HSEsol+SOC gives tetragonal Cs2ZnF4 [I4/mmm] a lowest optical phonon at the zone centre (negative if imaginary) of 62.97 cm⁻¹. HISS+SOC predicts that orthorhombic Mg3MoAs4 [Pmn21] has a lowest optical phonon at the zone centre (negative if imaginary) of 41.13 cm⁻¹. PET-MAD-S 1.6 (machine-learned potential) predicts that tetragonal Ti4RuPd [P4/mmm] ((001) in-plane biaxial strain of -3%) has a lowest optical phonon at the zone centre (negative if imaginary) of 88.80 cm⁻¹. PBEsol predicts that rhombohedral TaV2MoO6 [R3] (pressure: 5 GPa) (remark: doubtful: it relaxed to a cell whose proportions differ from the given one's by over 8%) has a lowest optical phonon at the zone centre (negative if imaginary) of 151.8 cm⁻¹.